{"compound": "Fe₂Ir₉Rh", "space_group": "No. 123", "system": "neutral vacancy on the Rh sublattice (V_Rh), 48-atom cell, μ_i = μ_i(pure element)", "method": "r2SCAN+rVV10", "remark": "doubtful: it includes the strain energy of another functional's geometry", "formation energy E_f [eV]": 1.97}
{"compound": "CaGaPt", "space_group": "No. 187", "system": "neutral vacancy on the Ca sublattice (V_Ca), 36-atom host supercell", "method": "HSE06", "density of states within about 0.4 eV of the Fermi energy [states/eV per atom]": 0.446}
{"compound": "Ni₃PtSi₄", "space_group": "No. 11", "system": "Sn substitutional on Si (Sn_Si) (next to 6 Ni and 2 Si), site fraction 1/16", "method": "vdW-DF-cx", "remark": "doubtful: it includes the strain energy of another functional's geometry", "substitutional energy [eV]": 1.11}
{"compound": "Ag₁₃In₃", "space_group": "No. 38", "system": "neutral antisite In on the Ag sublattice (In_Ag) (site 4 of 7), 32-atom host supercell", "method": "r2SCAN", "mean radial displacement of the defect's first coordination shell (positive outward) [angstrom]": 0.026, "maximum change in position of a host atom [angstrom]": 0.072}
{"compound": "Co₂Fe", "space_group": "No. 160", "system": "Ir substitutional on Co (Ir_Co) (16-fold site), site fraction 1/16", "method": "PBEsol", "density of states within about 0.4 eV of the Fermi energy [states/eV per atom]": 1.112, "spin polarisation in the vicinity of the Fermi level [%]": -39.08, "net spin magnetisation per cell [μ_B]": 42.99, "highest spin moment of any atom [μ_B]": 2.744}
{"compound": "Ti5In", "space_group": "Amm2", "system": "(010) surface, 4.4 Å film", "method": "HSE06", "remark": "doubtful: it includes the strain energy of another functional's geometry", "surface energy [J/m^2]": 1.80}
{"compound": "Ta4Ga2C", "system": "(100) film, about 7 Å thick (on the ordered crystal's own axes)", "method": "r2SCAN", "vacuum work function [eV]": 4.41}
{"compound": "Br₃ClMgRb₂", "space_group": "No. 71", "system": "(100) facet, 5.0 Å thick film", "method": "r2SCAN+D3(BJ)", "surface energy [J/m^2]": 0.25}
{"compound": "ordered Cd₀.₅Zn₀.₅Se₀.₇₅Te₀.₂₅", "space_group": "No. 160", "system": "(11-20) facet, 4.2 Å thick film", "method": "r2SCAN", "valence band maximum below the vacuum level [eV]": 5.91}
{"compound": "Ga₃SSe₂", "space_group": "No. 156", "system": "P substitutional on S (P_S) (site 2 of 2), site fraction 1/6", "method": "rVV10", "substitutional energy [eV]": 1.57}
{"compound": "chalcopyrite As₂GeZn", "system": "Se substitutional on Ge (Se_Ge), site fraction 1/8", "method": "r2SCAN", "calculated electronic gap between occupied and empty levels [eV]": 0.094}
{"compound": "AgF₁₂P₂", "space_group": "No. 2", "system": "2D form, 1-layer", "method": "r2SCAN+D3(BJ)", "vacuum work function [eV]": 9.84}
{"compound": "Rh2AgGa2", "space_group": "P4/mbm", "system": "(100) surface, 10.6 Å film", "method": "optPBE-vdW", "vacuum work function [eV]": 4.68}
{"compound": "NTi₆", "space_group": "No. 12", "method": "r2SCAN+SOC", "density of states within about 0.4 eV of the Fermi energy [states/eV per atom]": 0.824}
{"compound": "Au₄PtSc₅", "space_group": "No. 123", "system": "Ti substitutional on Sc (Ti_Sc) (site 2 of 3), site fraction 1/20", "method": "r2SCAN+SOC", "remark": "doubtful: it includes the strain energy of another functional's geometry", "substitutional energy [eV]": 1.09}
{"compound": "Zr2PdGe2", "space_group": "C2/m", "system": "Sn substituting for Ge (next to 1 Ge, 3 Pd and 5 Zr), 1 in 12", "method": "HSE06", "substitutional energy [eV]": 0.99}